Simulation summary

| crystal | space group | case | experiment | theory | E_vac − E_VBM [eV] |
|---|---|---|---|---|---|
| Sb4TeSe5(010) surface | #31 | - | - | r2SCAN+rVV10 | 5.30 |
| SrLaMgTaO6(010) surface | #7 | - | - | r2SCAN meta-GGA | 6.00 |
| LaLuSe3(121) surface | #11 | - | - | r2SCAN+rVV10 | 5.61 |
| CuTaO3 | R-3c | (10-10) surface | - | DFT (PBEsol) | 5.06 |
| SrZn3Te4(102) surface | #121 | - | - | r2SCAN meta-GGA | 5.76 |
| CsCuSc2Se4(130) surface | #63 | - | - | r2SCAN+rVV10 | 4.37 |
| NbVO5(001) surface | #129 | - | - | r2SCAN meta-GGA | 8.01 |
| TaTe2I2(001) surface | #12 | - | - | r2SCAN+rVV10 | 4.84 |
| BeGeAs2(010) surface | #29 | - | - | r2SCAN meta-GGA | 5.33 |
| LiSr3AlSb2Se2(10-2) surface | #14 | - | - | r2SCAN+rVV10 | 4.00 |
| Mg5Bi2Te2(001) surface | #137 | - | - | r2SCAN+rVV10 | 6.00 |
| InGa4Sb5(510) surface | #36 | - | - | r2SCAN meta-GGA | 4.69 |
| KMg4P3(010) surface | #63 | - | - | r2SCAN meta-GGA | 3.73 |
| CaO(10-10) surface | #194 | - | - | r2SCAN meta-GGA | 2.30 |
| CsAc3Sb2Te2(0001) surface | #166 | - | - | r2SCAN+rVV10 | 1.69 |
| Cr3RuO6(10-1) surface | #5 | - | - | r2SCAN meta-GGA | 4.77 |
| Tl2Cd3ZnO4(BO3)2 | Pbam | (201) surface | - | r2SCAN meta-GGA | 5.92 |
| CaTiTeO6(10-1) surface | #14 | - | - | r2SCAN meta-GGA | 7.30 |
| LiCa7Te8F48(100) surface | #107 | - | - | r2SCAN meta-GGA | 7.04 |
| spinel Hf3N4(100) surface | - | - | - | r2SCAN meta-GGA | 4.69 |
| B14As3P11(11-20) surface | #160 | - | - | r2SCAN+rVV10 | 5.50 |
| Li2SrBr4(1-11) surface | #2 | - | - | r2SCAN meta-GGA | 7.54 |
| Ba2SrAs2(001) surface | #14 | - | - | r2SCAN+rVV10 | 2.24 |
| CsAu | Fm-3m | (100) surface | CsAu (Pm-3m): ionisation energy = 4 eV (photoemission threshold) | r2SCAN+rVV10 | 4.63 |
| LaAlN2 | P3121 | (01-12) surface | - | r2SCAN+rVV10 | 4.05 |
| Ca3SbN(10-10) surface | #194 | - | - | r2SCAN meta-GGA | 2.91 |
| LuMo(PO4)3 | P21/c | (001) surface | - | r2SCAN meta-GGA | 7.70 |
| Ca4Nb2O9 | P21/c | (101) surface | - | r2SCAN meta-GGA | 5.98 |
| Ge3Sb2O9(0001) surface | #176 | - | - | r2SCAN meta-GGA | 5.75 |
| ZnB4O7 | Cmcm | (110) surface | - | r2SCAN meta-GGA | 7.38 |
| LaYCdSe4 | Imma | (001) surface | - | r2SCAN+rVV10 | 5.82 |
| ScSBr | Pmmn | (001) surface | - | r2SCAN+rVV10 | 7.01 |